MgPb4S4Se (R3m) was studied in PBEsol, where its heat of formation equals -0.69 eV atom⁻¹. Ce2MoO6 (I-42m) was studied in PBEsol+SOC, where its net magnetic moment μ equals 0.21 μ_B/atom.